Calculated properties

## Mg4Zn2Cd2TeSSe6 (Cm)
WC results
remark: doubtful: it includes the strain energy of another functional's geometry
Mg<sub>2</sub>ZnCdSSe<sub>3</sub>–Mg<sub>2</sub>ZnCdTeSe<sub>3</sub> mixing energy (Cm endmembers as reference): 0.526 meV/atom

## NbPt<sub>8</sub> (I4/mmm), neutral platinum vacancy defect (Vac<sub>Pt</sub>) (next to 1 Nb and 11 Pt), simulation box of 27 atoms
HISS results
average DOS within approximately ±0.4 eV of the Fermi level: 0.569 states/eV per atom